Simulation summary

GGA-PBEsol gives Al₃Fe₂RhZr₃ (P6̄2m) an atomic volume of 15.8 Å³ per atom.
r²SCAN gives Bi₃Hg₄Cs (P4/mmm) an atomic volume of 33.8 Å³ per atom.